DFT results

Formula & Space group & Method & Superconducting temperature by anisotropic Eliashberg theory in r2SCAN [K] \\
\hline
Pd2BeB & Amm2, No. 38 & anisotropic Eliashberg theory in r2SCAN & 1.2 \\